Hf3InNbPd in Pm, #6
functional: r2SCAN
density of states within about 0.4 eV of the Fermi level: 0.783 states/eV per atom
highest zone-centre vibration of the computed cell: 201.4 cm⁻¹